Computed values

1. otherwise hydrogen-passivated GaN(0001) with an in-plane strain of −1.5%, reaction NH2* + H* → NH3(g) (recombinative desorption) at two neighbouring top atoms (Ga-NH2 and Ga-H), 0.75 ML H coverage, 1.02 nm² surface cell: r2SCAN+rVV10 (remark: this method missed its lab check on barriers; the surface rearranged as it relaxed) E$_{a}$ 1.70 eV, activation energy of the reverse reaction starting from the adsorbed products 0.42 eV, effective energy barrier including the desorption step (largest climb from any state to any later state) 2.94 eV
2. OH-terminated SiO$_{2}$(101) (α-cristobalite, single silanols, 4.9 OH nm⁻²), etch step (*O)3Si(OH) + H3PO4(g) → (*O)2Si(OH)(OPO(OH)2) + *OH (H3PO4 breaking the Si-O back bond), 1.63 nm² supercell: HSE06-D3(BJ)//r2SCAN+rVV10 with a ωB97M-V cluster correction (remark: r2SCAN+rVV10 missed its lab check on barriers) reaction barrier measured from the adsorbed initial state 1.30 eV, E$_{TS}$ (relative to separated reactants) -0.04 eV, reverse activation energy 0.09 eV, overall reaction barrier, taken as the greatest climb from any state to one after it 1.30 eV
3. β-Si$_{3}$N$_{4}$(10-10) with 4.5 surface NH$_{2}$ and 4.5 surface NH species per square nanometre, reaction N-H* + Hf(NMe2)4 → N-Hf(NMe2)3* + HNMe2 (first ligand exchange), surface cell area 1.32 nm²: r2SCAN+rVV10 (remark: this method missed its lab check on barriers) activation energy with respect to the adsorbed reactant 0.32 eV, TS energy vs. separated reactants -0.78 eV, activation energy of the reverse reaction starting from the adsorbed products 0.76 eV, effective energy barrier including the desorption step (largest climb from any state to any later state) 0.77 eV
4. amorphous InGaZnO4 with 6.9 OH per nm², reaction O-H* + BCl3 → O-BCl2* + HCl (first ligand exchange), 1.16 nm² cell: RPBE//r2SCAN+rVV10 (remark: r2SCAN+rVV10 missed its lab check on barriers; a higher saddle may lie on the way; one patch of a glass that a learned potential made; other bonds change too; the products lie above the transition state; the saddle covers only part of the step) ΔE‡ relative to the adsorbed reactants 0.43 eV, energy of the transition state with respect to the infinitely separated reactants -0.14 eV, overall E$_{a}$ (max. rise from any state to a later state, incl. desorption) 0.43 eV
5. H-covered Si(001)-2×1, strained by +3.0% in its plane, reaction Si3H8(g) + H* → SiH3* + Si2H6(g) (exchange with a surface group; the molecule's Si atom gives one of its own H atoms to the leaving group, and takes the surface's) at a surface Si atom, 2.51 nm² cell: r2SCAN+rVV10 (remark: not checked against measurements) activation energy with respect to the adsorbed reactant 1.88 eV, TS energy vs. separated reactants 1.43 eV, activation energy of the reverse reaction starting from the adsorbed products 1.91 eV, effective energy barrier including the desorption step (largest climb from any state to any later state) 1.88 eV
6. hydroxylated (0001) surface of α-Al$_{2}$O$_{3}$ with a bridging OH density of 15.3 nm⁻², reaction O-H* + B2H6 → O-B2H5* + H2 (first ligand exchange), surface cell area 1.37 nm²: RPBE//r2SCAN+rVV10 (remark: r2SCAN+rVV10 missed its lab check on barriers; a lower path may exist; other bonds change too) transition-state energy relative to an intermediate 1.92 eV, TS energy vs. separated reactants 2.07 eV, activation energy of the reverse reaction starting from the adsorbed products 0.59 eV, effective energy barrier including the desorption step (largest climb from any state to any later state) 2.07 eV
7. hydrogen-passivated silicon (001) 2×1 surface with one buried Ge atom just under the reaction site, reaction SiH4(g) + H* → SiH3* + H2(g) (exchange with a surface group; the molecule's Si atom gives one of its own H atoms to the leaving group, and takes the surface's) at a surface Si atom, surface cell area 2.36 nm²: ωB97M-V//r2SCAN+rVV10 (remark: not checked against measurements; a lower path may exist) activation energy with respect to the adsorbed reactant 2.57 eV, TS energy vs. separated reactants 2.30 eV, activation energy of the reverse reaction starting from the adsorbed products 2.43 eV, effective energy barrier including the desorption step (largest climb from any state to any later state) 2.57 eV
8. F-terminated m-ZrO$_{2}$(-111) (18.0 F nm⁻²), ligand transfer F* + GeCl4 → Cl* + GeFCl3, which hands Cl to a top Zr atom (originally bonded to 5 F and 3 O), surface unit cell of 1.33 nm²: rev-vdW-DF2//r2SCAN+rVV10 (remark: r2SCAN+rVV10 missed its lab check on barriers; a higher saddle may lie on the way; the starting site has a lower form; the surface is metastable, as it has a lower form) reaction barrier with respect to the adsorbed reactant 1.01 eV, E$_{TS}$ relative to the separated reactants 0.64 eV, E$_{a}$,rev (from the adsorbed products) 0.08 eV, overall activation barrier including product desorption (maximum energy increase from any state to a subsequent one) 1.01 eV
9. pristine Mo(110) surface, etch step ClF3(g) → Cl (on 3 Mo) + 3 F (each on 3 Mo) (ClF3 breaking its Cl-F bond), surface unit cell of 1.12 nm²: r2SCAN+rVV10 (remark: not checked against measurements; no saddle was found) energy barrier from the start of the reaction path 0.00 eV
10. pristine Cu(111), reaction aniline → C6H6N* + H* (by C-H scission), 0.88 nm² surface unit cell: r2SCAN+rVV10 (remark: this method missed its lab check on barriers) energy barrier with respect to the adsorbed state 1.50 eV, apparent activation energy relative to the separated reactants 0.32 eV
11. bare In$_{0.5}$Ga$_{0.5}$P(110), reaction PH3(g) → PH2* + H* (dissociative adsorption; PH2 goes to the Ga atom and H to the P atom) at two bonded surface atoms (bare Ga and bare P), surface cell area 1.36 nm²: rev-vdW-DF2//r2SCAN+rVV10 (remark: r2SCAN+rVV10 missed its lab check on barriers; one random arrangement of the alloy) activation energy with respect to the adsorbed reactant 1.15 eV, TS energy vs. separated reactants 0.48 eV, reverse activation energy 1.17 eV
12. a-HfO$_{2}$ with an OH site density of 6.7 sites/nm², reaction O-H* + Ru(C6H6)(chd) → O-Ru(C6H6)(chd·H)* (Ru(C6H6)(chd) = (benzene)(1,3-cyclohexadiene)ruthenium), 1.19 nm² surface unit cell: rev-vdW-DF2//r2SCAN+rVV10 (remark: r2SCAN+rVV10 missed its lab check on barriers; a lower path may exist; one patch of a glass that a learned potential made) energy barrier with respect to the adsorbed state 1.17 eV, apparent activation energy relative to the separated reactants 0.15 eV
13. Al-substituted bare GaN(10-10) (single Al, nearest same-type top-layer site not bonded to the reaction site), reaction NH3(g) → NH2* + H* (dissociative adsorption; NH2 goes to the Ga atom and H to the N atom) at two bonded surface atoms (bare Ga and bare N), surface cell area 1.32 nm²: r2SCAN+rVV10 (remark: this method missed its lab check on barriers; a higher saddle may lie on the way; the adsorbed state is at another site) activation energy with respect to the adsorbed reactant 1.22 eV
14. H-terminated Ge(001)-(2×1), reaction H* + H* → H2(g) (recombinative desorption; both atoms leave one Ge atom) with both atoms from the first of two neighbouring top atoms that aren't dimerised (GeH-H and SnH-H), surface cell area 2.56 nm²: r2SCAN+rVV10 (remark: this method missed its lab check on barriers) E$_{a}$ 1.66 eV, activation energy of the reverse reaction starting from the adsorbed products 0.76 eV